Computed values

r²SCAN run on monoclinic HfO2 [P21/c], Ba on Hf's site next to Ba on Hf's site, charge 0, on the O site with 3 Hf at 2.04 to 2.14 Å, atom: Hf with 8 O at 2.03 to 2.64 Å, 2.6 Å from the defect finished: ground-state partial charge on hafnium from Bader analysis = 2.65 e, change in Hf Bader charge relative to the perfect crystal = 0.00 e